Calculated properties

(110) face of bare tantalum, ordered monolayer of the phosphonic acid C11H23O3P (R-PO(OH)2 → RPO3H* + ½ H2, R = undec-10-enyl), grafting density 5.21 molecules/nm², 2 per simulation cell / BEEF-vdW on rev-vdW-DF2 geometries (remark: not checked against measurements) / reaction energy per molecule (from the uncoated surface and the gas, negative if favourable): -3.01 eV / work function of the uncoated surface: 5.01 eV
GaN, complex of fluorine in an interstitial position and an iron dopant on a gallium site (F_i–Fe_Ga), N↑ − N↓ equivalent to 4 μB at q = 0 and 5 μB at q = -1 / DD-r2SCAN + one-dimensional multiphonon theory with HSE06 coupling (remark: the same atoms are lower as another defect; from an extrapolated curve; near or past the s-wave limit, so it only shows fast capture; such values missed their lab check badly, and real capture can be far faster) / direct multiphonon capture cross-section at 300 K (hole capture at charge -1): 2.2e-14 cm²
gaseous Rh(C5Me5)(CO)2, name: dicarbonyl(pentamethylcyclopentadienyl)rhodium / G0W0@ωB97X-D3(BJ)//ωB97X-D3(BJ) (remark: not checked against measurements) / binding energy of occupied level 13 (counted from the highest, with levels of like energy grouped): 14.7 eV / binding energy of occupied level 14 (counted from the highest, with levels of like energy grouped): 14.8 eV / binding energy of occupied level 15 (counted from the highest, with levels of like energy grouped): 14.8 eV / binding energy of occupied level 16 (counted from the highest, with levels of like energy grouped): 15.1 eV / binding energy of occupied level 17 (counted from the highest, with levels of like energy grouped): 15.1 eV / binding energy of occupied level 18 (counted from the highest, with levels of like energy grouped): 15.4 eV
AlN, hafnium dopant on an aluminum site (HfAl), charge -1, spin 1, about Cs symmetry, nucleus: Al with 4 N at 1.84 to 1.91 Å, 5.25 Å from the atom with the most spin / DD-PBE0 on HSE06 geometries (remark: the ground state is unsure; the isotropic part lacks core polarization) / isotropic ²⁷Al hyperfine coupling a: 33.0 MHz / axial ²⁷Al hyperfine coupling b (A∥ = a + 2b): 1.48 MHz